Simulation summary

TaNbC2 [P-6m2] (+2.4% biaxial strain in the (11-20) plane) was studied in PET-OMat-S (machine-learned potential), where its energy difference ΔE with respect to the unstrained lattice equals 22.20 meV/atom and its average in-plane stress (σ_xx + σ_yy)/2 (tensile > 0) equals 12.33 GPa.

Within DFT-PBE, RbOH [Cmcm] (remark: doubtful) is found to have a hole effective mass m_h* harmonically averaged over directions of 2.103 m0.

Mo2S2SeTe [P3m1] (+1% biaxial strain in the (0001) plane, other dimensions held) was studied in DFT (LDA) (remark: without LO-TO splitting), where its highest-frequency Γ mode without LO–TO splitting equals 433 cm-1.

Within DFT-PBEsol, In5GaN6 [R3] is found to have a volume per atom of 15 Å^3/atom.

Within DFT-PBE, In4Ga2P5As [Pm] (+2% biaxial strain in the (100) plane) is found to have an energy difference ΔE with respect to the unstrained lattice of 5.470 meV/atom and an average in-plane stress (σ_xx + σ_yy)/2 (tensile > 0) of 1.752 GPa.

NaBiTiSnO6 [R3] (-3% uniaxial strain along [11-20]) was studied in DFT-PBEsol, where its volume per atom equals 12 Å^3/atom.

BaPb3Al2Nb2O12 [I4mm] was studied in DFT-PBEsol, where its minimum optical phonon frequency ω_min at the Γ point (imaginary modes negative) equals -68.11 cm-1.

Within DFT-r2SCAN, Ti12In2GaSn [P-6m2] is found to have a DOS within ~0.4 eV of E_F of 1.014 states/eV per atom.